We ran r2SCAN0 on Al2Cs4O6 (C2/m, monoclinic) and found that its formation energy is -2.2 eV/atom.